First-principles data

missing O atom near the interface of amorphous Al$_{2}$O$_{3}$ with amorphous In$_{3}$GaZn$_{2}$O$_{8}$, z = 0.4 Å into a-Al$_{2}$O$_{3}$ (z = 0 at interface 2), bonding neighbors: 2 Al, 2 Zn / r2SCAN meta-GGA (remark: one site in one model; shallow levels aren't counted; a lower structure may be missing) / stable charge across the gap of amorphous In3GaZn2O8 2 e
Sn on In's site with added H near the interface of amorphous HfO2 on amorphous In3GaZn2O8, 6.6 Å into the amorphous In3GaZn2O8 from interface 1 / r2SCAN meta-GGA (remark: one site in one model; shallow levels aren't counted) / stable charge across the gap of amorphous In3GaZn2O8 2 e